{"formula": "YMoN3", "sg": "#11", "xc": "r²SCAN", "computed band gap [eV]": 1.52}